Calculated properties

Crystal & Case & Method & Remark & Result \\
\hline
thermal ALD of CuAl2 on Al-terminated θ-CuAl2(001) from [Cu(iPr-amd)]2, then AlI3, then H2 & doses: 10 Pa for 2 s then 100 Pa for 10 s then 100 Pa for 10 s, with 5 s purges, iPr-amd: N,N'-diisopropylacetamidinate & a mean-field microkinetic model on optB88-vdW//rev-vdW-DF2 (worse than guessing on published processes) & this model missed its lab check; the precursor already loosens a ligand as it lands; the model has no sink for the precursor's carbon, so any that stays limits growth; saturation is unsure, as dense layers rebuild the surface; no growth of CuAl2; that may be false, as this functional puts deposition too far uphill & net GPC (Al, 400 °C) -0.011 atoms/nm² \\
thermal ALD of ZrAl3 on Al-terminated D023-ZrAl3(110) from ZrI4, then Al(CH3CH(CH2)CH3)3 & doses: 10 Pa for 2 s then 100 Pa for 10 s, with 5 s purges & a mean-field microkinetic model on rev-vdW-DF2 (worse than guessing on published processes) & this model missed its lab check; the cycles deposit an excess of the co-reactant's metal, off the film's composition; the co-reactant alone keeps depositing its own metal & net GPC (Al, 100 °C) 190 atoms/nm²; net GPC (Zr, 100 °C) 2.7 atoms/nm²; net GPC (Al, 200 °C) 72000 atoms/nm²; net GPC (Zr, 200 °C) 3.5 atoms/nm² \\
thermal ALD of CoAl on Al/Co-terminated CoAl(110) from Co(tmeda)Cl2, then Al(N(CH3)2)3, then H2 & doses: 10 Pa for 2 s then 100 Pa for 10 s then 100 Pa for 10 s, with 5 s purges, tmeda: tetramethylethylenediamine & a mean-field microkinetic model on r2SCAN+rVV10//rev-vdW-DF2 (worse than guessing on published processes) & this model missed its lab check; the model has no sink for the precursor's carbon, so any that stays limits growth; the slab's lower magnetic state isn't used; growth, with solid AlN favoured; the co-reactant alone keeps depositing its own metal & net GPC (Al, 400 °C) 1.4 atoms/nm²; net GPC (Co, 400 °C) 1.4 atoms/nm² \\
thermal ALD of Ni2Al3 on Al-terminated Ni2Al3(10-11) using NiCl2(TMEDA) followed by Al(CH3)3 & doses: 10 Pa for 2 s then 100 Pa for 10 s, with 5 s purges, tmeda: tetramethylethylenediamine & a mean-field microkinetic model on r2SCAN+rVV10//rev-vdW-DF2 (worse than guessing on published processes) & this model missed its lab check; the precursor already loosens a ligand as it lands; the model has no sink for the precursor's carbon, so any that stays limits growth; the precursor may be bound too weakly, as this method favours another spin; saturation is unsure, as dense layers rebuild the surface; no growth of Ni2Al3, with solid C favoured; that may be false, as this functional puts deposition too far uphill; the co-reactant alone keeps depositing its own metal & net GPC (Al, 300 °C) 0.77 atoms/nm²; net GPC (Ni, 300 °C) 0.00 atoms/nm² \\